With r2SCAN+rVV10, we obtain for the N2NaRe(0001) surface [#194] an ionization energy of 2.57 eV.

Calculations on the Ba3O4Pt(001) surface [#139] with r²SCAN yield an ionization energy of 1.11 eV.

With r2SCAN+U+rVV10, we obtain for the F15Mn2Ti2(001) surface [#4] an ionization energy of 10.35 eV.

Calculations on the Cs2CuGaLi2S4(001) surface [#72] with r²SCAN yield an ionization energy of 1.82 eV.

Calculations on the Hf3Ni3Sb4(110) surface [#220] (spin polarisation off) with r²SCAN yield an ionization energy of 4.67 eV.

Calculations on the Cs2CuO4Sb(10-1) surface [#11] with r²SCAN yield an ionization energy of 3.42 eV.

With r²SCAN, we obtain for the BeMgTe2(110) surface [#33] an ionization energy of 6.01 eV.

Calculations on the AgAlGaNaO4(010) surface [#7] with r²SCAN yield an ionization energy of 4.96 eV.